Computed values

Task: estimate the r²SCAN result for TaNb2Si3Ge3 (#5).
Answer: calculated density 8.066 g/cc, avg. NN distance rNN 2.617 Å, lattice parameter a 4.883 Å, b 8.456 Å, c-axis lattice parameter 6.670 Å and ∠(a, c) of the conventional cell 90.00 °